TiMoSeTe₃ (P3m1), neutral Ti vacancy (VTi) (site 2 of 2), simulation box of 36 atoms by r2SCAN+rVV10 => density of states within about 0.4 eV of the Fermi energy 0.399 states/eV per atom
Pd₃Bi₃Sb (R-3), substitutional As on the Bi site (AsBi), 1 of 12 replaced by vdW-DF-C09 => density of states within about 0.4 eV of the Fermi energy 0.468 states/eV per atom
Ir₂Pt (P-3m1), (0001) surface, 20.0 Å thick by DFT (r2SCAN) => γ_surf 2.80 J/m2
CaTa₂NbO₈ (Cm) by MACE-MPA-0 (machine-learned potential) => formation energy -2.97 eV per atom
ordered In₀.₈Ga₀.₂P₀.₈As₀.₂ (Imm2), (100) surface, 8.2 Å thick by DFT (LDA) => IP 5.21 eV
V5CoPt4 (P4/mmm), (110) surface, 5.6 Å film by DFT (PBEsol) => γ_surf 2.91 J/m2
Zr₃V₂C₅ (C2/m), neutral C vacancy (Vac_{C}) (next to 1 V and 5 Zr), simulation box of 30 atoms by DFT (r2SCAN) => density of states within about 0.4 eV of the Fermi energy 0.367 states/eV per atom
Fe2CoGe (F-43m) by PET-OMat-S (machine-learned potential) => G_H 84.33 GPa, aggregate Young's modulus Y (VRH) 221.8 GPa, second-order elastic constant C11 264.2 GPa, second-order elastic constant C12 167.0 GPa, second-order elastic constant C44 121.9 GPa, Voigt-Reuss-Hill Poisson ratio ν_VRH 0.315
BaAgSi (P6₃/mmc), (11-20) surface, 6.6 Å thick by r2SCAN+SOC => γ_surf 0.79 J/m2
Ca₂PdIn (P4/mmm) by DFT (r2SCAN) => formation energy -0.60 eV per atom
ordered TaW₀.₂Mo₀.₈ (P4/mmm), (110) surface, 6.8 Å thick by r2SCAN+D3(BJ) (remark: doubtful) => density of states within about 0.2 eV of the Fermi energy 0.898 states/eV per atom
SrPdAs (P6₃/mmc), substitutional Ag on the Pd site (AgPd), 1 of 8 replaced by DFT (r2SCAN) => cell length a 4.308 Å, c lattice constant 8.920 Å, average distance from the impurity site to the 3 nearest atoms 2.546 Å, change in average atomic volume 0.651 %
Ca₂Ir₃PdGe₄ (P-4m2), neutral Pd-on-Ca antisite (PdCa), simulation box of 30 atoms by hybrid DFT (HSE06) => density of states within about 0.4 eV of the Fermi energy 0.339 states/eV per atom
RbK2TiCl6 (R-3) by r2SCAN+D3(BJ)-ATM => max. atomic spin moment m_s 0.877 Bohr magnetons
Ru₄Al₃Ge₃ (Cmmm) by SCAN => density of states within about 0.4 eV of the Fermi energy 0.538 states/eV per atom
Si₂CGe (Pmm2), substitutional Sn on the Si site (SnSi) (site 6 of 6), 1 of 24 replaced by HISS => density of states within about 0.4 eV of the Fermi energy 0.050 states/eV per atom
Tl₂CdGeSe₄ (I-42m), (001) surface, 13.4 Å thick by DFT (PBEsol) => γ_surf 0.73 J/m2
Cu₂CdGeS₄ (I-42m), (100) surface, 8.2 Å thick by DFT (PBEsol) => IP 5.75 eV
ordered Hf₀.₆Zr₀.₄SSe (Cm) by sX-LDA => theoretical band-gap energy 0.94 eV
Cd₄Zn₃S₆Se (R3m), neutral Se-on-S antisite (SeS) (site 1 of 6), simulation box of 42 atoms by hybrid DFT (HSE06) => theoretical maximum gap around the Fermi energy 1.748 eV, theoretical ε(lowest unoccupied) − ε(highest occupied) 1.748 eV
ordered Ru₂ZnSn₀.₅Ge₀.₅ (P4/mmm), neutral Zn vacancy (VZn) (14-fold site), simulation box of 32 atoms by hybrid DFT (HSE06) => density of states within about 0.4 eV of the Fermi energy 0.836 states/eV per atom
D03 Fe₃Ga, substitutional Al on the Ga site (AlGa), 1 of 8 replaced by DFT (LDA) => density of states within about 0.4 eV of the Fermi energy 1.098 states/eV per atom, spin polarization P close to the Fermi level -5.47 %, total spin moment m_s of the cell 43.86 Bohr magnetons, max. atomic spin moment m_s 2.317 Bohr magnetons
ordered Hf₀.₇₅Zr₀.₂₅Se₁.₇₅Te₀.₂₅ (P3m1), neutral Hf vacancy (VHf) (site 2 of 3), simulation box of 36 atoms by HSEsol => density of states within about 0.4 eV of the Fermi energy 0.215 states/eV per atom
ZnHfN₂ (I-42d), (110) surface, 8.3 Å thick by hybrid DFT (HSE06) => γ_surf 1.75 J/m2